When the band of the Si-O stretch of OH bonded to Hf and Si (one mode per cell) at the reacting site after the step Hf-O-H* + SiMe3(NMe2) → Hf-O-SiMe3* + HNMe2 (earlier: HfCl4 binds at O-H and loses Cl as HCl, then H2O replaces the grafted group's Cl with OH, releasing HCl (three times)) on (101) surface of α-cristobalite SiO2 with 4.9 Q³ silanols/nm² (1.6 nm² per periodic cell) is calculated with rev-vdW-DF2 (remark: another conformer than in r2SCAN+rVV10; the product may have lower forms), the mean length of the stretching bonds is 1.677 Å.

When the band of the O-H stretch of OH bonded to Ga and Hf (one mode per cell) at the reacting site after the step O-H* + HfCl4 → O-HfCl3* + HCl on amorphous InGaZnO4 surface with 6.9 OH groups per nm² (1.2 nm² per periodic cell) is calculated with r2SCAN+rVV10 (remark: one small patch, and a learned potential made the glass; the product may have lower forms), the mean length of the stretching bonds is 0.965 Å and the Cartesian force constant between the bond's two atoms (along the bond) is 48.1 eV/Å².